Simulation summary

According to WC, ScTe4 (P4/mcc) (remark: doubtful: it includes the strain energy of another functional's geometry) has a formation energy of -0.57 eV per atom.